Calculated properties

Ti5Os8Ge3 (Pm-3m), point defect O_i by r2SCAN -> binding energy of one added O atom 0.37 eV, volume that one added O atom takes up 9.7 Å³, change of the cell's net moment with one O atom added 0.00 μB
Nb5Ge3B (P6_3/mcm), point defect O_i by r2SCAN -> binding energy of one added O atom 0.52 eV, volume that one added O atom takes up 11.4 Å³, change of the cell's net moment with one O atom added 0.00 μB
Ba4Nd2Cu5TaO14 (Pmm2), point defect O_i by r2SCAN (remark: 4f moments left out) -> binding energy of one added O atom 2.20 eV, volume that one added O atom takes up -5.6 Å³, change of the cell's net moment with one O atom added 0.27 μB, size of the change of volume on adding one O atom 5.6 Å³
Ba4CaLaFe6O16 (P4/mmm), point defect O_i by r²SCAN+U -> binding energy of one added O atom 0.23 eV, volume that one added O atom takes up -3.9 Å³, change of the cell's net moment with one O atom added 0.00 μB, size of the change of volume on adding one O atom 3.9 Å³